Simulation summary

formula; system; method; remark; lower bound on log10 of the ratio of the uptake rate on H-terminated Si to that on SiO2 at 250 °C; lower bound on log10 of the ratio of the uptake rate on H-terminated Si to that on SiO2 at 400 °C; lower bound on log10 of the ratio of the uptake rate on H-terminated Si to that on SiO2 at 550 °C; upper bound on log₁₀[r_uptake(H-terminated Si)/r_uptake(SiO2)] at T = 250 °C; upper bound on log₁₀[r_uptake(H-terminated Si)/r_uptake(SiO2)] at T = 400 °C; upper bound on log₁₀[r_uptake(H-terminated Si)/r_uptake(SiO2)] at T = 550 °C
Si(100)-(2×1):H with one H per dimer atom versus amorphous SiO2 with 4.1 OH nm⁻²; initial uptake of TiBr4 with no inhibitor, under 10 Pa of precursor; transition-state theory on rev-vdW-DF2//r²SCAN+rVV10 (no better than guessing on published processes); "this method missed its lab check on sticking probabilities; first steps on ideal surfaces, not a film's selectivity; one patch of a glass that a learned potential made; the limits are for a further step that takes 1 s or no time; the reference surface relaxed to a lower form; the slab has a lower form; this approach missed its lab check on selectivity; uptake on SiO2 is rough"; -12.8; -9.9; -8.0; -7.6; -5.8; -4.7